Computed values

Formula, Case, Method, Remark, Result
"loss of one H atom from adsorbed CH2CHCCH to the Ir(211) surface, leaving CHCHCCH* and H*", -, r²SCAN+rVV10//rev-vdW-DF2, not checked against measurements, "surface reaction energy ΔE, each adsorbate in its own cell -0.32 eV"
dissociation of gaseous NiBr(NH2) into NiBr and NH2, -, B2GP-PLYP-D3(BJ)//ωB97X-D3(BJ), not checked against measurements, BDE at 0 K 2.49 eV
yttrium aluminum garnet (Al5O12Y3), Y-site Si, hybrid DFT (HSE06), a further charge may be stable; this method missed its lab check, highest thermodynamically stable charge state 1 e; lowest value of q among the stable charge states -1 e
"AlN(10-10), with one NH2 on each top Al and one H on each top N", "band of the N-H stretch of weakly hydrogen-bonded NH bonded to three Al (6 modes per cell), 0.9 nm² cell", DFT (PBEsol), -, d_avg of the bonds involved in the stretching mode 1.044 angstrom